Calculations on an N atom (bonded to 2 C and Si) of intact adsorbed SiH(NMe2)3 on clean cubic TaN(100) in a distorted geometry (coverage 0.65 per nm²) with r²SCAN+rVV10 (remark: the thin slab distorts; the surface is metastable, as it has a lower form) yield a shortest bond length N-C of 1.44 Å, a longest bond length N-C of 1.45 Å, a bond length N-Si of 1.76 Å and a height above the adsorbate-free surface's top heavy atom of 3.6 Å. With r²SCAN+rVV10, we obtain for an N atom (bonded to 2 C and Zr, and to Cu of the surface; one of 2 alike) of intact adsorbed Zr(NEtMe)4 on Cu(111) (clean surface) (coverage 0.67 per nm²) a shortest bond length N-C of 1.46 Å, a longest bond length N-C of 1.47 Å, a bond length N-Zr of 2.15 Å, a bond length N-Cu (to the surface) of 2.25 Å and a height above the adsorbate-free surface's top heavy atom of 2.5 Å. With r²SCAN+rVV10, we obtain for an N atom (in C6H18N3Ti; bonded to 2 C and Ti) of the adsorbed product of the step O-H* + Ti(NMe2)4 → O-Ti(NMe2)3* + HNMe2 on hydroxylated bixbyite Y2O3(111), with 3.1 bridging OH per nm² (coverage 0.52 per nm²) (remark: the product may have lower forms) a shortest bond length N-C of 1.44 Å, a longest bond length N-C of 1.45 Å, a bond length N-Ti of 1.90 Å and a height above the adsorbate-free surface's top heavy atom of 3.4 Å.